DFT results

Formula	Space group	Functional	Result
monoclinic CdPtO<sub>4</sub>H<sub>2</sub>(001) slab	P2<sub>1</sub>/c, #14	r2SCAN+rVV10	ionisation energy 6.00 eV
orthorhombic MnTi<sub>2</sub>O<sub>6</sub> (manganese titanium oxide)	Pbcn, #60	r2SCAN+U	rigidity modulus 112 GPa; Young's modulus of elasticity 289 GPa
cubic Y<sub>3</sub>NaGeS<sub>3</sub>(100) slab	I4<sub>1</sub>32, #214	r2SCAN meta-GGA	surface formation energy 0.62 J m-2
triclinic NiFe<sub>5</sub>O<sub>9</sub> (nickel iron oxide)	P-1, #2	r2SCAN+U	max. atomic moment 3.88 μB; net magnetization 0.47 T; E(lowest non-FM order) − E(FM) -169 meV per magnetic atom